DFT results

| crystal | system | theory | remark | permeation activation energy E_P per atom relative to O₂ gas in its triplet state [eV] |
|---|---|---|---|---|
| an extra O atom in amorphous Ti47N33O20 | in one cell, at the highest saddle of the easiest endless path, with nearby atoms Ti 1.93, Ti 2.00, Ti 2.08, Ti 2.15 Å away, without zero-point energy | RPBE on rescaled r2SCAN geometries | not checked against measurements; an unconverged hop may be higher; exchange with the host's own atoms wasn't searched, and may be easier; for H in metallic glasses such barriers are mostly above the measured ones; a learned potential made the glass | -1.44 |